Within SCAN, Zn₄Mg₂Se₂S₃Te (space group Cm) (remark: doubtful: it includes the strain energy of another functional's geometry) is found to have an excess enthalpy over a mechanical mixture of Cm Mg₂Zn₄Se₅Te and Cm Mg₂Zn₄S₅Te of -2.616 meV atom⁻¹.